Simulation summary

Au2AgZn (space group R-3m)
functional: PBEsol
volume per atom: 16.2 Å3/atom

Ra2TeF2 (space group I4/mmm)
functional: PET-MAD-S 1.6 (machine-learned potential)
volume per atom: 31.1 Å3/atom

ordered Hf0.75Zr0.25SeH2 (space group R3m)
functional: WC
volume per atom: 11.8 Å3/atom

ScTaAu8 (space group P4/m)
functional: HSE06
volume per atom: 17.4 Å3/atom

RuCu4Ni4 (space group I4/mmm)
functional: HSE06
volume per atom: 12.0 Å3/atom

HfTi5CuTe2 (space group Amm2)
functional: PET-OMAD-S (machine-learned potential)
volume per atom: 17.7 Å3/atom

Ti6Sn2O (space group Fm-3m)
functional: r2SCAN+D3(BJ)
volume per atom: 15.7 Å3/atom

Sc6PtSe5 (space group C2/m)
functional: PBEsol
volume per atom: 19.8 Å3/atom

ordered CuS0.5Te0.5 (space group I-42d)
functional: LDA
volume per atom: 20.0 Å3/atom

Hf2ZrSnS8 (space group Pm)
functional: r2SCAN+D3(BJ)
volume per atom: 22.6 Å3/atom

BaPt2In (space group P63/mmc)
functional: r2SCAN
volume per atom: 26.0 Å3/atom

ordered Cd0.6Zn0.4Te0.2Se0.8 (space group Cm)
functional: WC
volume per atom: 27.1 Å3/atom

Fe2Pt2PdMn2Ni (space group C2/m)
functional: r2SCAN
remark: doubtful: it relaxed to a cell whose proportions differ from the given one's by over 8%
volume per atom: 13.9 Å3/atom

V9Mo2 (space group C2/m)
functional: PBEsol
volume per atom: 13.4 Å3/atom

Y3ScAl2N6 (space group C2/m)
functional: PBEsol
volume per atom: 12.1 Å3/atom

Ba4SO3 (space group P-43m)
functional: AM05
volume per atom: 29.1 Å3/atom